Simulation summary

Crystal, Space group, Case, Theory, Remark, DOS near EF (about ±0.4 eV) [states/eV per atom]
Ni9YZr2, P4/mmm, "neutral vacancy on the Y sublattice (V_Y), periodic cell with 48 atoms", r2SCAN, doubtful, 0.598
Ca3Pd2Ga3Ge, P31m, "neutral Ga vacancy, 27-atom cell", PBEsol, -, 0.415